DFT results

We ran SCAN on ScGaN2 (space group R-3m) (on the lattice of ScInN2) and found that its conduction-band effective mass is 0.35 m0.